DFT results

Calculations on Cs3Cu3P2 [R-3m] with r²SCAN+rVV10 yield an E(VB) − E(VB−1) of 0.19 eV.
Calculations on Er3GaS6 [Cmc2_1] with r²SCAN yield an E(VB) − E(VB−1) of 0.06 eV.
Calculations on HgIBr [Cmc2_1] with r²SCAN+rVV10 yield an E(VB) − E(VB−1) of 0.00 eV.
With r²SCAN, we obtain for K2Sn(AsO4)2 [P-3] an E(VB) − E(VB−1) of 0.00 eV.